Computed values

Within GGA-PBEsol, Mo3Se2S2 (space group C2/m, no. 12) is found to have a formation enthalpy of -0.6 eV atom⁻¹.